- C on an interstitial site of the Al-terminated θ-CuAl2(001) / N-terminated WC-type TaN(0001) coincidence interface, one impurity atom per 1.08 nm², near-coincidence match of 3:15 surface cells, in-plane rotation 15°, misfit accommodated by straining TaN 0.1% and -3.7%: RPBE (remark: the same calculation in r2SCAN missed its lab check; an idealized interface, with no sites tried inside the TaN; the fracture surfaces are metastable; the conductor would break within itself first) Rice-Wang change in the work of separation per solute atom (negative if embrittling) (solute on the CuAl2 fracture surface) -0.44 eV
- In atom at the [1-100]-axis symmetric tilt grain boundary on the (11-22) plane of hcp Ru, 0.95 nm² per solute atom: RPBE (remark: only its sign in r2SCAN was checked against measurements) Rice-Wang change in the work of separation per solute atom (negative if embrittling) (solute at its most stable site on either fracture surface) -2.04 eV
- NiAl(110)/O-terminated α-quartz SiO2(0001) coincidence interface with W substituted on Al sites, one impurity atom per 1.74 nm², near-coincidence match of 15:8 surface cells, in-plane rotation 30°, misfit accommodated by straining SiO2 2.9% and 0.8%: GGA-PBEsol (remark: the same calculation in r2SCAN missed its lab check; an idealized interface, with no sites tried inside the SiO2; the partner has distorted; the conductor would break within itself first; the fracture surfaces are metastable; the bare oxygen-rich face may have a lower form) Rice-Wang change in the work of separation per solute atom (negative if embrittling) (solute on the NiAl fracture surface) 0.05 eV
- θ-CuAl2 with W substituted on Cu sites at the (112)[1-10] symmetric tilt grain boundary, 0.83 nm² per solute atom: RPBE (remark: not checked against measurements; the fracture surfaces are metastable) Rice-Wang change in the work of separation per solute atom (negative if embrittling) (solute at its most stable site on either fracture surface) -0.02 eV